nitrogen substituting for oxygen in amorphous indium gallium oxide with In:Ga = 1:5, at an O site originally bonded to Ga at 1.91 Å, Ga at 2.06 Å, Ga at 2.07 Å, In at 2.33 Å by HSE06 (relaxed in HSE06) (remark: a learned potential made the glass; not checked against measurements, and a related check on crystals missed; one site in one model) => U_eff -0.53 eV
a-InGaZnO4 obtained at a quenching rate of 270 K ps⁻¹, O atom (bonded to 1 In, 2 Ga and 1 Zn at 1.95 to 2.23 Å), defect-free, quenched sample 4 by r²SCAN with semicore states (remark: such values missed their lab check; a learned potential made the glass) => ¹⁷O QCC (C_Q) -1.44 MHz
the aqueous oxidation of the Si-Si bond of Si(SiH3)2(OH)-SiH3 (a cluster model of silicon) by H2O2 with HF, 3 further explicit waters, etchant at 1 mol/L, its parts already together, one-step oxidation by ωB97M-V/SMD//B3LYP-D4 (remark: this method missed its lab check) => largest free energy barrier at 25 °C measured from the reactants or any preceding minimum 103.5 kJ/mol, log10 of the Eyring rate constant per bond (s⁻¹) at 25 °C and 1 M preassociated etchant -5.3
low quartz (silica), vacancy-H pair (V_{Si}–H_{i}), charge +1, C1 symmetry, atom: the defect's H, with 1 O as neighbours by r2SCAN (remark: further local modes may be missing; may depend on the cell's size and k-points) => largest wavenumber from the one-atom partial Hessian (rest of the lattice frozen) 3694 cm-1, single-atom vibrational frequency along the axis of intermediate stiffness with all other atoms frozen 730 cm-1, Einstein wavenumber along the softest principal axis (all other atoms fixed) 350 cm-1
gaseous 1,2,4,5-C6H2F4⁺, doublet, cation of: 1,2,4,5-tetrafluorobenzene by ωB97X-D3(BJ) => zero-point energy correction 1.870 eV
wurtzite zinc oxide (P6_3mc, No. 186), P substituting for O by DD-RSH-CAM (remark: this charge state isn't settled) => shortest P–Zn separation, defect charge -1 2.21 Å, off-center distance of the P dopant, charge state -1 0.05 Å
reaction HCOOH* → HCO* + OH* on Ru(10-15) precovered with 0.6 cymene per nm², 1.69 nm² cell, cymene: p-cymene by RPBE//rev-vdW-DF2 (remark: the search may have missed a lower arrangement of the layer; the clean surface's value is doubtful; the clean surface's cell may differ in width) => coverage-induced shift of the transition-state energy from its clean-surface value, both relative to the gas phase 0.20 eV
α-tantalum, F_{i} diffusion, path: the lowest for long-range travel by r2SCAN (remark: the same calculation in PBEsol missed its lab check) => lowest eigenvalue of the saddle-point elastic dipole tensor relative to the orientation-averaged ground state (positive for lattice expansion) 0.8 eV, intermediate principal value of the saddle-point elastic dipole tensor relative to the orientation-averaged ground state (positive = expansive) 3.1 eV, largest principal value of the saddle-point elastic dipole tensor relative to the orientationally averaged ground-state dipole tensor (positive for lattice expansion) 3.1 eV